Crystal, Case, Theory, Remark, Result
pristine rhodium (111) substrate, "F atom (bonded to C; one of 2 alike) of intact adsorbed CF2, coverage = 1.01/nm2", RPBE ΔSCF on r2SCAN+rVV10 geometries, not checked against measurements, F 1s XPS chemical shift referenced to F bonded to C in the free CF2 molecule after addition of the adsorbate-free surface's work function -4.88 eV
cleavage of a bond to Cl in SiCl3N(C(CH3)(NCH3))(CH3)* forming SiCl2N(C(CH3)(NCH3))(CH3)* and Cl* on NiSi(111) terminated by a mixed Ni/Si layer, -, rev-vdW-DF2, this method missed its lab check, "Ea,app (from the gas-phase reactant) -0.45 eV"
gas-phase dissociation ZnCl2(PMe3) → ZnCl2 + PMe3, -, PBE0-D3(BJ)//ωB97X-D3(BJ), not checked against measurements, 0 K bond dissociation energy 1.13 eV
a-SiO2 with a surface OH coverage of 4.1 per nm², "tricarbonyl(trimethylenemethane)ruthenium adsorbed on a full inhibitor layer of HCOOH (bound by HCOOH + OH* → CHO2* + H2O; 4.1 per nm²), simulation cell cross-section 1.45 nm²", rev-vdW-DF2//r2SCAN+rVV10, not checked against measurements; one patch of a glass that a learned potential made; the slab has a lower form, E_ads of the molecule (negative = bound) -0.47 eV
I⁻ + CHF dissociation channel of isolated CHFI⁻, -, ωB97M-V//ωB97X-D3(BJ), not checked against measurements, dissociation energy at 0 K 0.64 eV
amorphous AlN, "one Kr atom, at one cell's bottleneck, centred 1.99 Å from the nearest atom of the undisturbed glass, closest contact Kr to Al 2.35 Å, at the transition state", r2SCAN+rVV10, a learned potential made the glass; bonds of the glass change; a lower path may be missing, Kr Bader charge -0.22 e; maximum displacement d_max of any glass atom 0.59 Å; glass deformation energy E_def 2.68 eV
"aqueous conversion of [RuF2(OH)2(H2O)2]⁻ (octahedral, doublet) to [RuF2(OH)2]⁻ (square planar, quartet)", mass-balanced with liquid-phase water, LC-ωPBE-D3(BJ)/SMD//B3LYP-D4 with no outer waters, not checked against measurements, standard Gibbs free energy change at 25 °C -16.2 kJ mol⁻¹
Al(C2H5)2(EtCp) adsorbed on Al/Ni-terminated NiAl(110), -, rev-vdW-DF2, "a bond is so stretched that an adsorbate may be little more than its pieces; some starts fell apart, so it may be short-lived", "change in zero-point energy upon adsorption -0.04 eV; net adsorbate charge (Bader partitioning of the electron density) -0.14 e; adsorbate-induced work function change, one adsorbate per 1.64 nm² -0.59 eV; largest harmonic frequency of the adsorbed species 3126 1/cm"
the gas-phase dissociative ionization e⁻ + AlMeCl → AlCl + CH3⁺ + 2 e⁻, -, PBE0-D3(BJ)//ωB97X-D3(BJ), not checked against measurements, thermochemical onset at 0 K 11.56 eV
gas-phase dissociation SiMeF2 → SiMeF + F, -, r2SCAN-D4//ωB97X-D3(BJ), not checked against measurements, 0 K bond dissociation energy 5.47 eV
gas-phase dissociative ionization e⁻ + BMe2(OH2) → BMe(OH2)⁺ + CH3 + 2 e⁻, -, r2SCAN-D4//ωB97X-D3(BJ), not checked against measurements, thermochemical onset at 0 K 9.46 eV
corundum-type gallium(III) oxide, "iron replacing gallium (FeGa), charge q = 0, 2S = 5, n_def = 1×10²⁰ cm⁻³", PBEsol (partly with r2SCAN force constants) + T-matrix and Boltzmann transport, the same calculation in r2SCAN missed its lab check; leaves out scattering by the defect's spin or reorientation, ⟨τph-def⁻¹⟩ at 1.5 THz (mass difference only) 0.011 ns⁻¹; ⟨τph-def⁻¹⟩ at 2 THz (mass difference only) 0.039 ns⁻¹; ⟨τph-def⁻¹⟩ at 3 THz (mass difference only) 0.28 ns⁻¹; ⟨τph-def⁻¹⟩ at 4 THz (mass difference only) 2.0 ns⁻¹; ⟨τph-def⁻¹⟩ at 6 THz (mass difference only) 4.5 ns⁻¹; ⟨τph-def⁻¹⟩ at 8 THz (mass difference only) 6.1 ns⁻¹
gas-phase reaction BCl2(NHtBu) → BCl2 + NHtBu, -, ωB97M(2)//PBE0-D3(BJ), not checked against measurements, bond strength as the dissociation enthalpy at T = 298 K 549.0 kJ mol⁻¹
a free-standing (0001) film of 5 cation layers cut from layered hexagonal (P63/mmc) GaN, "indexed on a 3.3 × 3.3 × 4.7 Å cell, bare", r2SCAN on r2SCAN+rVV10 geometries, not checked against measurements, "surface energy σ (mean of both faces) 0.41 J m⁻²; total energy minus that of bulk wurtzite (B4, P63mc) 595.2 meV per cation; energy of the crystal that it was cut from relative to the bulk wurtzite (P63mc) phase 498.2 meV per cation; absolute difference in E_vac between the top and bottom surfaces 0.02 eV"
reaction MoCp2* → Mo(Cp)* + (Cp)* on Mo(321), -, rev-vdW-DF2, "this method missed its lab check; the barrier may be too low, as DFT didn't follow the whole path", activation barrier relative to the adsorbed reactant 0.27 eV
anatase modification of TiO2, "(100) film at +1% biaxial strain, space group Imma, the ideal anatase cell's axes", r2SCAN+rVV10, this method missed its lab check; r2SCAN+rVV10 missed a lab check of how strain shifts anatase's soft mode, ω_soft (E ∥ a) 257 1/cm; ω_soft (E ∥ b) 215 1/cm; soft TO mode frequency for E ∥ c 332 1/cm; soft-mode dielectric strength normalised to the sum over all polar phonons (E ∥ a) 0.79; ratio of the soft-mode dielectric strength to the ionic permittivity along b 0.88; soft-mode fraction of the ionic dielectric constant along c 1